{"formula": "WAl5", "sg": "P6_322, #182", "case": "Re replacing Al (site 3 of 3), substituted fraction x = 1/30", "xc": "r2SCAN", "energy of substitution [eV]": 0.6}